Computed values

We ran HSE06 on a carbon-on-silicon antisite complexed with a vacant silicon site in 4H-carborundum (on the hexagonal site of Si and the quasi-cubic site of Si, net spin 2 μB at charge -2 and 1 μB at charge -3) (remark: the spin is unsure; such values missed their lab check) and found that its relaxation energy in charge state -2, from the equilibrium geometry of charge state -3 is 0.32 eV, its mean number of phonons emitted (Huang–Rhys factor) on relaxing in charge state -2 from the charge -3 geometry is 4.3, its accepting-mode phonon energy ħΩ for charge state -2, along the -2/-3 configuration coordinate is 66 meV, its relaxation energy in charge state -3, from the equilibrium geometry of charge state -2 is 0.35 eV, its mean number of phonons emitted (Huang–Rhys factor) on relaxing in charge state -3 from the charge -2 geometry is 4.5 and its accepting-mode phonon energy ħΩ for charge state -3, along the -2/-3 configuration coordinate is 71 meV.

We ran rev-vdW-DF2 on r2SCAN+rVV10 geometries on one triplet O2 molecule in amorphous Na2Si2O5 (remark: not checked against measurements; a learned potential made the glass; the search can miss sites where the gas takes an electron or reacts; in some cells a lower path may be missing, or one of the path's saddles is unconfirmed, so the barrier may be too low) and found that its median of ETS − E_gas for permeation over 5 cells (TS: highest point of the easiest path through the glass, gas: free-gas reference state) is 1.33 eV and its median migration energy Em of 5 model cells (deepest site to the peak of the lowest-barrier path across the glass) is 1.12 eV.

We ran r2SCAN+rVV10 on magnesium-site strontium in ordered Mg0.5Zn0.5Se (space group P-4m2) (an ordered alloy) and found that its number of unpaired electrons (q = +1) is 1 and its number of unpaired electrons (q = 0) is 0.0.

When O_i near the SiO2/Si0.5Ge0.5(001) interface, Si0.5Ge0.5 coherently strained to Si (0.1 Å into the Si0.5Ge0.5 from interface 1, bonded to 2 Si at charge 0, bonded to 2 Si at charge -2) is calculated with r2SCAN (remark: one site in one model; its rebonding leaves an atom further out short of a bond; the same calculation in HSE06 missed its lab check), the effective electron correlation energy, U_eff, of the defect in charge state -1 is -2.57 eV.

When one impact of a neutral 50 eV Ar atom on Br-terminated Si(100)-(2×1) (one Br per dimer atom) (incident at 75° from the normal, on a line that passes 1.18 Å from Br 2.1 Å above the top and 0.66 Å from Br 2.1 Å above the top, slab at 0 K, depths below the host's highest atom, negative above it) is calculated with r2SCAN molecular dynamics (remark: one trajectory, not a mean), the potential energy change at 25.9 fs is 0.03 eV, the potential energy change at 30.1 fs is 0.09 eV, the potential energy change at 63.8 fs is 1.35 eV, the potential energy change at 79.4 fs is 8.22 eV, the potential energy change at 94.7 fs is 1.13 eV and the potential energy change at 129.8 fs is 2.29 eV.

When the reaction CH3CH(CH3)NCHCNCH(CH3)CH3* → CH3CH(CH3)NCHCNC(CH3)CH3* + H* on Co/Si-terminated CoSi2(110) is calculated with rev-vdW-DF2 (remark: not checked against measurements), the surface reaction energy ΔE, each adsorbate in its own cell is 0.36 eV.

We ran r2SCAN+rVV10 on wurtzite ZnO with Cd on 8.33% of the cation sites ((0001) film at +3% biaxial strain, one quasi-random Zn44Cd4O48 cell, single domain) (remark: not checked against measurements) and found that its second-order elastic constant C11 is 195 GPa, its second-order elastic constant C12 is 118 GPa, its second-order elastic constant C13 is 106 GPa, its second-order elastic constant C33 is 148 GPa and its second-order elastic constant C44 is 41 GPa.

We ran r2SCAN with semicore states on a Zn atom (bonded to 4 O at 1.91 to 2.04 Å) (the higher in coupling of 2 such) in amorphous indium-zinc oxide (1:5 In:Zn) (defect-free, quenched sample 4) (remark: such values missed their lab check; a learned potential made the glass) and found that its ⁶⁷Zn C_Q is 24.7 MHz.

When V_Si–2H near the a-SiO2/a-InGaZnO4 interface (1.8 Å into the amorphous SiO2 from interface 1) is calculated with HSE06 (remark: one site in one model), the net spin moment, q = +1 is 1 μB and the Hirshfeld spin population of the most spin-polarized atom, O, charge state +1 is 0.55 μB.

When oxygen-site fluorine complexed with oxygen-site nitrogen in theta-aluminum(III) oxide (charge +1, spin 1/2, on the O site with 3 Al at a mean 1.83 Å and the O site with 3 Al at a mean 1.79 Å, about C1 symmetry, nucleus: Al with 3 O at 1.75 to 1.79 Å and 1 N at 1.83 Å, 1.83 Å from the atom with the most spin) is calculated with r2SCAN on HSE06 geometries, the ²⁷Al nuclear quadrupole coupling constant (NQCC) is 5.11 MHz and the Voronoi spin population of the atom is 0.002 electrons.

When an ordered monolayer of the carboxylic acid C13H23F3O2 (R-COOH → RCOO* + ½ H2, R = 12,12,12-trifluorododecyl) on pristine Ir(111) (4.49 molecules per nm², 2 per cell) is calculated with BEEF-vdW on rev-vdW-DF2 geometries (remark: this kind of calculation missed its lab check; such changes were mostly too negative), the work function shift ΔΦ on coating is 0.00 eV.

We ran rev-vdW-DF2 with HSE06 band edges on germanium-site gold in ordered GeSe0.75S0.25 (space group P-1) (an ordered alloy, on the 2i site with 1 S + 2 Se neighbours at a mean 2.53 Å, with the pure elements as reservoirs) (remark: not checked against measurements) and found that its formation energy with the Fermi level at midgap is 1.07 eV and its preferred defect charge q with the electron chemical potential at mid-gap is -1 e.

When an In atom (with a share of the trapped electrons; neighbours O at 2.15, 2.16, 2.19, 2.39 and 2.43 Å; nearest metal In at 2.84 Å; 3.07 Å from the defect) at interstitial H (charge -1; as a hydroxyl; nearest metals Zn at 2.7 Å, In at 2.7 Å, In at 3.1 Å, Zn at 3.2 Å and Ga at 3.3 Å) in amorphous indium gallium zinc oxide with an atomic ratio of In:Ga:Zn = 1:4:1 is calculated with HSE06 ΔSCF on r2SCAN geometries (remark: not checked against measurements; a learned potential made the glass; metals trap two of the electrons, and in HSE06 such forms are almost never as stable as charge +1; without the cell's charged background, about 0.2 eV higher per unit of positive charge), the In 3d BE shift vs. mean In BE of the defect-free film is -0.22 eV.

When the reaction B-O + H2 → B-H + H-O of one molecule with one B-O bond in borosilicate glass (Si30B8O72 model, Si:B = 15:4) (at one 1.37 Å bond picked for a low transition state, with the attacked B bonded to 3 O, and the leaving O to 1 B and 1 Si at an angle of 125° to the bond) is calculated with PBE0-D3(BJ) on r2SCAN+rVV10 geometries (remark: barely checked against measurements; the glass is a bond-switching model; probably about 0.2 eV too low, to judge by coupled cluster on molecules; the attacked bond doesn't fully break), the energy of the activated complex relative to the free gas and the bare glass is 1.80 eV and the E_act with respect to the molecule's most favorable state next to the bond is 1.89 eV.

We ran LAK on r2SCAN geometries on an O atom (neighbours Zn at 1.91 Å (which has 4 O), Zn at 1.91 Å (4 O), In at 2.11 Å (5 O); 3.05 Å from the defect) at interstitial H (charge -1; as H on metal; nearest metals Zn at 1.6 Å, Zn at 1.7 Å, In at 3.3 Å, Zn at 3.5 Å and In at 3.6 Å) in amorphous indium-zinc oxide (1:1 In:Zn) (remark: such values missed their lab check; a learned potential made the glass; usually not the lowest form at this charge) and found that its C_Q(¹⁷O) is 4.22 MHz and its electric-field-gradient (EFG) asymmetry η is 0.49.

When interstitial nitrogen complexed with interstitial nitrogen in wurtzite aluminium nitride (space group P6_3mc) (charge +1, spin 1/2, about C1 symmetry, nucleus: N with 1 N at 1.39 Å and 3 Al at 1.88 to 1.97 Å, 2.38 Å from the atom with the most spin) is calculated with HSE06, the p-orbital spin population in the atom's PAW sphere is 0.031 electrons.

When a Zn atom (neighbours O at 2.01, 2.03, 2.05, 2.08, 2.39 and 2.40 Å; nearest metal In at 3.11 Å; 3.78 Å from the defect) at an O vacancy (charge +2; the missing O was bonded to 2 In and 2 Zn; nearest metals Zn at 1.8 Å, Zn at 2.0 Å, In at 2.4 Å, In at 2.4 Å and Ga at 3.1 Å) in amorphous In-Ga-Zn oxide (In:Ga:Zn = 5:1:3) is calculated with LAK on r2SCAN geometries (remark: such values missed their lab check; a learned potential made the glass; includes a lasting rearrangement of the glass), the ⁶⁷Zn C_Q is 22.6 MHz and the electric-field-gradient (EFG) asymmetry η is 0.70.

When the aqueous cleavage of the Si-B bond of Si(OH)3-BH3⁻ (a cluster model of boron-doped silicon) by F⁻ (3 further explicit waters, etchant at 1 mol/L, an alternative to the lowest path found, direct path with no adduct) is calculated with PBE0-D3(BJ)/SMD//B3LYP-D4 (remark: this method missed its lab check; continuum solvation is poor at so high a charge), the effective activation Gibbs energy at 25 °C (maximum rise above the lowest preceding minimum, reactants included) is 142.3 kJ/mol.

We ran ωB97M-V//ωB97X-D3(BJ) on gaseous Y(OH)(OEt) (name: ethoxo(hydroxo)yttrium) (remark: not checked against measurements) and found that its adiabatic electron affinity Eea is 0.78 eV.

When the elementary step Si3H8* → SiH3SiHSiH3* + H* on tetragonal WSi2(112) (Si termination) with CO pre-adsorbed at 9.6 per nm² (1.24 nm² cell) is calculated with harmonic transition-state theory on optB88-vdW//rev-vdW-DF2 (remark: the same calculation in rev-vdW-DF2 missed its lab check on clean surfaces' barriers; the surface itself rearranges; the layer rearranges into a lower form than its reference; the layer has a lower arrangement that the search missed; counts from the reactant's rearranged layer; the top may be too high, as its layer is in a higher form than the reactant's; the search may have missed a lower arrangement of the layer; may include a further rebuilding of the surface; the layer is metastable), the log10(kf/s⁻¹) at 200 °C is -11.1, the log10(kf/s⁻¹) at 300 °C is -7.1 and the log10(kf/s⁻¹) at 400 °C is -4.3.

We ran DLPNO-CCSD(T)/CBS//B3LYP-D4 plus ωB97M-V/SMD solvation on H3PO4-assisted hydrolysis of the Si–N bond in the silicon nitride cluster model Si(OH)3-NH2 in aqueous solution (3 further explicit waters, etchant at 1 mol/L, associative path) (remark: this method missed its lab check; another of the molecules may react from a side branch more easily; ωB97M-V's Si-N barriers are far below those from measured etch rates) and found that its effective activation Gibbs energy at 25 °C (maximum rise above the lowest preceding minimum, reactants included) is 34.5 kJ/mol and its lg(k/s⁻¹) per bond from Eyring theory at 25 °C and c(etchant) = 1 mol/L is 6.8.

We ran LAK on r2SCAN geometries on an O atom (bonded to 2 In and 1 Ga; 2.90 Å from the defect) at an O vacancy with one H 2.7 Å away (charge -1; as H on metal; the missing O was bonded to 1 In, 1 Ga and 1 Zn; the metals nearest to the vacant site are In at 1.3 Å, Ga at 1.6 Å, Zn at 2.7 Å, In at 3.1 Å and Ga at 3.4 Å) in InGaZnO4 (amorphous, quench rate = 270 K/ps) (remark: such values missed their lab check; a learned potential made the glass; metals trap two of the electrons, and in HSE06 such forms are almost never as stable as charge +1) and found that its C_Q(¹⁷O) is 4.08 MHz.

When germanium-site iridium in rutile germanium(IV) oxide (charge 0, spin 1/2, about D2h symmetry, nucleus: Ge with 6 O at 1.86 to 1.92 Å, 2.92 Å from the atom with the most spin, mean of 2 alike) is calculated with PBEsol on HSE06 geometries (remark: the isotropic part lacks core polarization), the ⁷³Ge isotropic HF parameter a is 3.18 MHz and the uniaxial part (A∥ − A_iso)/2 of the Ge-73 hyperfine tensor is -0.06 MHz.

We ran ωB97M-V//ωB97X-D3(BJ) on the bimolecular gas-phase abstraction step Br + B(CH3)3 → B(CH2)(CH3)2 + HBr (remark: this method missed its lab check on activation energies; the saddle lies below the separated products) and found that its doublet TS enthalpy relative to isolated reactants (T = 298 K) is 35.7 kJ/mol.